Simulation summary

HSE06 gives vanadium at the Hf position in m-hafnium oxide (charge +2, spin 1/2, about C1 symmetry, nucleus: V with 6 O at 1.73 to 2.25 Å, part of the defect, 2.85 Å from the atom with the most spin) (remark: a lower, rearranged state exists) a spin-up minus spin-down electron count in the atom's Voronoi cell of -0.020 electrons, a s-projected spin magnetization within the atom's PAW sphere of -0.001 electrons, a p-orbital spin population in the atom's PAW sphere of -0.001 electrons and a d-orbital spin population in the atom's PAW sphere of -0.019 electrons.